DFT results

a-InGaZnO4 (cooling rate 3 K/ps), In atom (bonded to 5 O at 2.04 to 2.21 Å), quenched, defect-free, sample ID 1
functional: r2SCAN with semicore states
remark: such values missed their lab check, which had only other elements; a learned potential made the glass
C_Q(¹¹⁵In): -206 MHz

non-crystalline In–Ga–Zn oxide with [In]:[Ga]:[Zn] = 4:1:1, In atom (bonded to 5 O; to 6 O without the defect; 3.93 Å from the defect) at interstitial H (charge +1; as a hydroxyl; nearest metals Zn at 2.3 Å, In at 2.6 Å, Ga at 2.7 Å, In at 2.7 Å and In at 2.9 Å)
functional: r2SCAN
remark: such values missed their lab check, which had only other elements; a learned potential made the glass; includes a lasting rearrangement of the glass; the sign means little, as η is near 1
C_Q(¹¹⁵In): 71 MHz
asymmetry parameter η of the electric field gradient tensor: 0.99